Simulation summary

A V_Ir⁰ center in Ir2RhGa6 in P-3m1 (36-atom cell, from the pure elements) was studied in r²SCAN+SOC, where its defect formation enthalpy ΔH_f equals 1.39 eV.
Within BEEF-vdW, a F_i⁰ center in PbReF6 in R-3 (32-atom cell, from the pure elements) (remark: doubtful: it includes the strain energy of another functional's geometry) is found to have a defect formation enthalpy ΔH_f of -1.97 eV.
Within DFT-r2SCAN, a neutral Co vacancy (site 1 of 5) in IrCo14Pt in P4/mmm (32-atom cell, from the pure elements) (remark: doubtful: it includes the strain energy of another functional's geometry) is found to have a defect formation enthalpy ΔH_f of 1.56 eV.
Within DFT-PBEsol, a K_i⁰ center in KGeF3 in P21/m (30-atom cell, from the pure elements) is found to have a defect formation enthalpy ΔH_f of 0.45 eV.
Within DFT-r2SCAN, a V_Ba⁰ center (site 3 of 3) in Ba3LaS4 in P2/c (32-atom cell, from the pure elements) is found to have a defect formation enthalpy ΔH_f of 2.68 eV.
A neutral Li vacancy in NaLiBe2P2 in P-3m1 (54-atom cell, from the pure elements) was studied in SCAN (remark: doubtful: it includes the strain energy of another functional's geometry), where its defect formation enthalpy ΔH_f equals 2.63 eV.
Within r²SCAN+D4+SOC, a V_Ba⁰ center (8-fold site) in Ba5Au2Ga in I4/mcm (32-atom cell, from the pure elements) (remark: doubtful: it includes the strain energy of another functional's geometry) is found to have a defect formation enthalpy ΔH_f of 1.07 eV.
A V_Sr⁰ center in SrAuZn2Sn in I4mm (25-atom cell, from the pure elements) was studied in SevenNet-0 (machine-learned potential), where its defect formation enthalpy ΔH_f equals 2.47 eV.
A Mg_Zn⁰ center (site 2 of 4) in Mg3ScZn8 in P3m1 (36-atom cell, from the pure elements) was studied in DFT (LDA) (remark: doubtful: it includes the strain energy of another functional's geometry), where its defect formation enthalpy ΔH_f equals 0.46 eV.
Within DFT-HSE06, a neutral Ru-on-Al antisite (13-fold site) in RuGa2Al6 in P31m (27-atom cell, from the pure elements) (remark: doubtful: it includes the strain energy of another functional's geometry) is found to have a defect formation enthalpy ΔH_f of -0.35 eV.
Within MACE-MPA-0 (machine-learned potential), a neutral Hf-on-Rh antisite in Hf3Rh2In3 in P31m (48-atom cell, from the pure elements) is found to have a defect formation enthalpy ΔH_f of 2.89 eV.
A F_i⁰ center in InGa3Se4Te2 in Cm (30-atom cell, from the pure elements) was studied in DFT-HSE06 (remark: doubtful: it includes the strain energy of another functional's geometry), where its defect formation enthalpy ΔH_f equals -1.60 eV.